DFT results

GeSi₆C (space group Pm, monoclinic) (biaxially strained by +1% in the (010) plane) was studied in PET-OMat-S (machine-learned potential), where its ΔE vs. the undeformed cell equals 2.404 meV atom⁻¹ and its average in-plane normal stress (+ tensile, − compressive) equals 2.092 GPa.